{"compound": "BaZrN2", "space_group": "P4/nmm", "method": "r2SCAN meta-GGA", "calculated density [g cm⁻³]": 5.83, "signed distance to the hull of all other phases (positive above) [meV per atom]": -136, "cohesive energy per atom [eV atom⁻¹]": 5.85}
{"compound": "GdFeSi", "space_group": "P4/nmm", "method": "r2SCAN meta-GGA", "calculated density [g cm⁻³]": 7.45, "cohesive energy per atom [eV atom⁻¹]": 4.91}
{"compound": "Fe₈Al₃", "space_group": "R3̄m", "method": "r2SCAN meta-GGA", "calculated density [g cm⁻³]": 6.54, "signed distance to the hull of all other phases (positive above) [meV per atom]": 58, "cohesive energy per atom [eV atom⁻¹]": 4.51, "density of states at the Fermi level [per eV per atom]": 1.06}
{"compound": "Ti₂Ru₃Sn₂", "space_group": "R3m", "method": "r2SCAN meta-GGA", "calculated density [g cm⁻³]": 8.88, "signed distance to the hull of all other phases (positive above) [meV per atom]": 137, "cohesive energy per atom [eV atom⁻¹]": 5.42, "density of states at the Fermi level [per eV per atom]": 1.14}
{"compound": "Tl2Cu2S3", "space_group": "Pnma", "method": "r2SCAN meta-GGA", "calculated density [g cm⁻³]": 6.77, "signed distance to the hull of all other phases (positive above) [meV per atom]": 38, "cohesive energy per atom [eV atom⁻¹]": 3.29}
{"compound": "TbCoSi2", "space_group": "Cmcm", "method": "r2SCAN meta-GGA", "calculated density [g cm⁻³]": 7.05, "signed distance to the hull of all other phases (positive above) [meV per atom]": -9, "density of states at the Fermi level [per eV per atom]": 0.44}
{"compound": "La₆Rh₃Pd", "space_group": "P2₁/m", "method": "r²SCAN+rVV10", "calculated density [g cm⁻³]": 7.27, "signed distance to the hull of all other phases (positive above) [meV per atom]": 45, "cohesive energy per atom [eV atom⁻¹]": 5.37, "density of states at the Fermi level [per eV per atom]": 0.75}
{"compound": "Pd₃HgPbSe₂", "space_group": "R3̄m", "method": "r2SCAN meta-GGA", "calculated density [g cm⁻³]": 10.06, "signed distance to the hull of all other phases (positive above) [meV per atom]": 3, "cohesive energy per atom [eV atom⁻¹]": 3.34, "density of states at the Fermi level [per eV per atom]": 0.29}
{"compound": "Bi₄P₂Te₃", "space_group": "P3̄m1", "method": "rev-vdW-DF2", "calculated density [g cm⁻³]": 7.82, "signed distance to the hull of all other phases (positive above) [meV per atom]": 62}
{"compound": "DyY₂Ni", "space_group": "Pnma", "method": "r2SCAN meta-GGA", "calculated density [g cm⁻³]": 6.28, "signed distance to the hull of all other phases (positive above) [meV per atom]": 2, "density of states at the Fermi level [per eV per atom]": 0.94}
{"compound": "HfAu₂", "space_group": "I4/mmm", "method": "r2SCAN meta-GGA", "calculated density [g cm⁻³]": 17.27, "signed distance to the hull of all other phases (positive above) [meV per atom]": -40, "cohesive energy per atom [eV atom⁻¹]": 5.00, "density of states at the Fermi level [per eV per atom]": 0.37}
{"compound": "ScPdSn", "space_group": "Pnma", "method": "r2SCAN meta-GGA", "calculated density [g cm⁻³]": 7.53, "signed distance to the hull of all other phases (positive above) [meV per atom]": 26, "cohesive energy per atom [eV atom⁻¹]": 4.65, "density of states at the Fermi level [per eV per atom]": 0.42}
{"compound": "Cu₆Au", "space_group": "R3̄m", "method": "r2SCAN meta-GGA", "calculated density [g cm⁻³]": 11.02, "signed distance to the hull of all other phases (positive above) [meV per atom]": 49, "cohesive energy per atom [eV atom⁻¹]": 3.80, "density of states at the Fermi level [per eV per atom]": 0.30}
{"compound": "Li₃AgSn", "space_group": "R3m", "method": "r²SCAN+rVV10", "calculated density [g cm⁻³]": 4.77, "signed distance to the hull of all other phases (positive above) [meV per atom]": 12, "cohesive energy per atom [eV atom⁻¹]": 2.64, "density of states at the Fermi level [per eV per atom]": 0.23}
{"compound": "Ag₂MgSiS₄", "space_group": "I4̄2m", "method": "r²SCAN+rVV10", "calculated density [g cm⁻³]": 3.85, "signed distance to the hull of all other phases (positive above) [meV per atom]": 42, "cohesive energy per atom [eV atom⁻¹]": 3.91}
{"compound": "Tm2AlSi2", "space_group": "Immm", "method": "r2SCAN meta-GGA", "calculated density [g cm⁻³]": 7.21, "signed distance to the hull of all other phases (positive above) [meV per atom]": -7, "density of states at the Fermi level [per eV per atom]": 0.46}
{"compound": "GeAsSe", "space_group": "Pnna", "method": "r²SCAN+D4", "calculated density [g cm⁻³]": 4.83, "signed distance to the hull of all other phases (positive above) [meV per atom]": -23, "experiment": "density = 5.03 g/cm³ (X-ray density, X-ray diffraction)"}
{"compound": "Cu16Cd7CoO32", "space_group": "C2", "method": "r²SCAN+U", "calculated density [g cm⁻³]": 6.69, "signed distance to the hull of all other phases (positive above) [meV per atom]": 25}
{"compound": "Dy₃Lu₂Te₇", "space_group": "C2/m", "method": "r2SCAN meta-GGA", "calculated density [g cm⁻³]": 7.65, "signed distance to the hull of all other phases (positive above) [meV per atom]": 51, "density of states at the Fermi level [per eV per atom]": 0.16}
{"compound": "Pb3SnS4", "space_group": "Pm-3m", "method": "r²SCAN+rVV10", "calculated density [g cm⁻³]": 7.00, "signed distance to the hull of all other phases (positive above) [meV per atom]": 29, "cohesive energy per atom [eV atom⁻¹]": 3.74, "density of states at the Fermi level [per eV per atom]": 0.01}
{"compound": "Zr₆₃Ga", "space_group": "Im3̄m", "system": "no spin", "method": "r2SCAN meta-GGA", "calculated density [g cm⁻³]": 6.55, "cohesive energy per atom [eV atom⁻¹]": 5.55, "density of states at the Fermi level [per eV per atom]": 1.483}
{"compound": "Au₂GaBO₄", "space_group": "I4̄", "method": "r2SCAN meta-GGA", "calculated density [g cm⁻³]": 9.73, "signed distance to the hull of all other phases (positive above) [meV per atom]": 370, "cohesive energy per atom [eV atom⁻¹]": 4.53}
{"compound": "MgCd₃Se₄", "space_group": "P4̄3m", "method": "r2SCAN meta-GGA", "calculated density [g cm⁻³]": 4.99, "signed distance to the hull of all other phases (positive above) [meV per atom]": 3, "cohesive energy per atom [eV atom⁻¹]": 2.82}
{"compound": "CsCl-type YAl", "method": "DFT (PBEsol)", "calculated density [g cm⁻³]": 4.25, "signed distance to the hull of all other phases (positive above) [meV per atom]": 11, "density of states at the Fermi level [per eV per atom]": 0.33, "experiment": "YAl (Cmcm): density = 3.921 g/cm³ (X-ray density)"}
{"compound": "Ho₅ZnIn₄", "space_group": "P4/mmm", "method": "r2SCAN meta-GGA", "calculated density [g cm⁻³]": 8.98, "signed distance to the hull of all other phases (positive above) [meV per atom]": 6, "density of states at the Fermi level [per eV per atom]": 0.45}
{"compound": "Ba₃Hf₂Se₇", "space_group": "I4/mmm", "method": "r2SCAN meta-GGA", "calculated density [g cm⁻³]": 6.08, "signed distance to the hull of all other phases (positive above) [meV per atom]": 43, "cohesive energy per atom [eV atom⁻¹]": 5.01}
{"compound": "Hf2Mo2C3", "space_group": "R-3m", "method": "r2SCAN meta-GGA", "calculated density [g cm⁻³]": 11.17, "signed distance to the hull of all other phases (positive above) [meV per atom]": 69, "cohesive energy per atom [eV atom⁻¹]": 7.30, "density of states at the Fermi level [per eV per atom]": 0.41}
{"compound": "YSc3O6", "space_group": "Ia-3", "method": "SCAN", "calculated density [g cm⁻³]": 4.23}
{"compound": "MnSb2O6", "space_group": "P321", "method": "r²SCAN+U", "calculated density [g cm⁻³]": 6.13, "signed distance to the hull of all other phases (positive above) [meV per atom]": -39}
{"compound": "Tl₂Se", "space_group": "P3̄m1", "method": "rev-vdW-DF2", "calculated density [g cm⁻³]": 8.26, "signed distance to the hull of all other phases (positive above) [meV per atom]": 8, "density of states at the Fermi level [per eV per atom]": 0.04, "experiment": "Tl2Se (phase not stated): density = 9.05 g/cm³ (298 K)"}
{"compound": "NiAs-type NiSe", "method": "r²SCAN+rVV10", "calculated density [g cm⁻³]": 7.19, "signed distance to the hull of all other phases (positive above) [meV per atom]": -17, "cohesive energy per atom [eV atom⁻¹]": 4.17, "experiment": "density = 7.2 g/cm³ (hexagonal, 298 K); NiSe (phase not stated): cohesive energy = 728 kJ/mol (heats of formation)"}
{"compound": "half-Heusler ScPtSb", "method": "r²SCAN+rVV10", "calculated density [g cm⁻³]": 9.47, "signed distance to the hull of all other phases (positive above) [meV per atom]": -251, "cohesive energy per atom [eV atom⁻¹]": 5.64}